With rev-vdW-DF2 on r²SCAN+rVV10 geometries, we obtain for Zn adatom on freestanding h-BN (monolayer) with a four-atom pore, made by removing one N and its three neighbours, with all 6 rim atoms replaced by O (remark: not checked against measurements) a barrier to pass through the sheet from where it lands of 1.44 eV.
With RPBE + a wind-force scattering model, we obtain for a single Si self-diffusion hop by the vacancy mechanism in Ti5Si3 (pentatitanium trisilicide) (P63/mcm, no. 193) (jump distance 3.02 Å, fractional displacement (-0.22, 0, 0.5)) (remark: the same calculation in r2SCAN missed its lab check; may be far off, as the crystal has few carriers; not relaxed in its magnetic state; its sign is often wrong in transition metals) an electron-wind coefficient K, the wind's effective charge times the resistivity (negative if pushed along the electron flow) (current along the jump) of -385 μΩ cm.
With ωB97M-V//ωB97X-D3(BJ), we obtain for gaseous GeCl3(NEt2) (name: trichloro(diethylamino)germane) (remark: not checked against measurements) a vertical ionization energy of 8.90 eV, an adiabatic electron affinity of 1.41 eV and an anion vertical detachment energy of 3.13 eV.
Calculations on an O atom (bonded to 2 In and 2 Zn; 3.37 Å from the defect) at an O vacancy (charge +2; the missing O was bonded to 3 In and 1 Ga; nearest metals In at 1.7 Å, Ga at 2.5 Å, In at 2.5 Å, In at 2.6 Å and Zn at 3.0 Å) in InGaZnO4 (amorphous, low density, 5.53 g/cm³) with HSE06 on r²SCAN geometries (remark: such values missed their lab check; a learned potential made the glass; includes a lasting rearrangement of the glass; the sign means little, as η is near 1) yield a quadrupole coupling C_Q of ¹⁷O of -2.42 MHz.
Calculations on Al0.75Sc0.25N with 16.7% cation-site Ga doping in the layered-hexagonal (h-BN-type) phase, layers held planar (Al28Sc12Ga8N48 SQS supercell, one configuration, coherent with wurtzite (0001) at +3% biaxial strain) with r²SCAN+rVV10 yield an effective coordination number of Al of 4.0, a mean bond length of Al of 1.921 Å, an effective coordination number of Ga of 3.9, a mean bond length of Ga of 1.949 Å, an effective coordination number of Sc of 4.7 and a mean bond length of Sc of 2.083 Å.
Calculations on an N atom (in FN; bonded to F, and to 3 Cu of the surface) of reacted NF3 (split into FN (on Cu) and 2 × F (on Cu)) on clean Cu(111) surface (1.14 nm⁻² coverage) with r²SCAN on r²SCAN+rVV10 geometries (remark: other products may be lower) yield a Bader charge of N (ground state) of -0.45 e, a Bader charge of N (with the core hole, counting its charge) of -0.55 e and an adsorbate's gain of Bader electrons with the core hole (which overstates the charge transfer) of 0.97.
Calculations on a Zn atom (bonded to 4 O; 3.55 Å from the defect) at interstitial H (charge -1; as H on metal; nearest metals Ga at 1.6 Å, Zn at 2.1 Å, In at 3.1 Å, Zn at 3.2 Å and In at 3.3 Å) in amorphous 3:1:2 indium-gallium-zinc oxide with DFT-r2SCAN (remark: such values missed their lab check; a learned potential made the glass; usually not the lowest form at this charge; includes a lasting rearrangement of the glass) yield a quadrupole coupling C_Q of ⁶⁷Zn of 35.0 MHz and a field-gradient asymmetry η of 0.28.
With DFT-PBEsol, we obtain for Sc-doped wurtzite GaN with Sc on 25% of cation sites ((0001) growth plane, +3% biaxial strain, one quasi-random Ga36Sc12N48 simulation cell, free of domain walls) (remark: not checked against measurements) a piezoelectric constant e33 of 2.38 C/m², a piezoelectric constant e31 of -0.32 C/m², a piezoelectric constant e15 of -0.11 C/m² and a piezoelectric constant e31,f of a clamped film of -1.57 C/m².